Computed values

DD-PBE0 predicts that self-trapped holes (a peroxide at charge +2) in amorphous In-Ga oxide (In:Ga = 1:5) (on atoms within a few Å of an O site at the top of the valence band, originally bonded to Ga at 1.77 Å, Ga at 1.79 Å) (remark: a learned potential made the glass; not checked against measurements, and a related check on crystals missed; a single hole may be bound too weakly; one site in one model) has an effective correlation energy U of -0.14 eV.